First-principles data

formula; symmetry; system; theory; remark; result
(100) YZnRhGe2 surface; #119; 4.0 Å slab; PBEsol; -; specific surface energy 1.4 J m-2
Y2PTe; #194; scandium substituting for yttrium, substituted fraction x = 1/16; r2SCAN; doubtful: it includes the strain energy of another functional's geometry; energy of substitution 0.6 eV
(11-20) Ba2Au3 surface; #166; 11.9 Å slab; WC; -; WF 2.8 eV
Al7P5Sb2; #8; lead substituting for aluminum (site 1 of 7), substituted fraction x = 1/21; HSE06; doubtful; total spin moment per cell 1 Bohr magnetons
(100) CuGa2AsTe2 surface; #119; 8.3 Å slab; PBEsol; -; specific surface energy 0.5 J m-2
(001) LuSn2 surface; #63; 8.5 Å slab; HSE06; -; theoretical bandgap 0.0 eV
LiNbO3-type ZnGeO3; -; sodium substituting for zinc, substituted fraction x = 1/8; r2SCAN; -; energy of substitution 1.7 eV
Cu2CdGeSe2Te2; #42; silver substituting for copper, 12.5% Ag doping; r2SCAN; -; near-Fermi-level density of states (DOS, window half-width ≈ 0.4 eV) 0.108 states/eV per atom
YCoGa; #157; indium substituting for gallium, substituted fraction x = 1/9; BEEF-vdW; doubtful: it includes the strain energy of another functional's geometry; energy of substitution 0.6 eV
Ni3N; #182; -; LDA; -; near-Fermi-level density of states (DOS, window half-width ≈ 0.4 eV) 0.729 states/eV per atom
Fe3SnC; Pm-3m; -; HSE06; -; near-Fermi-level density of states (DOS, window half-width ≈ 0.4 eV) 0.144 states/eV per atom
(11-20) CsMnInCl6 surface; #149; 13.1 Å slab; PET-OMat-S (machine-learned potential); -; specific surface energy 0.1 J m-2